{"compound": "Mn2Fe3Co2", "space_group": "C2/m", "system": "(110) surface, 7.6 Å film", "method": "r²SCAN", "surface energy [J/m²]": 2.41}
{"compound": "intermetallic WPt14Pd", "space_group": "P4/mmm", "system": "Pd_Pt^0 defect (site 3 of 5), 32-atom cell, from the pure elements", "method": "GGA-PBEsol", "formation enthalpy [eV]": -0.03}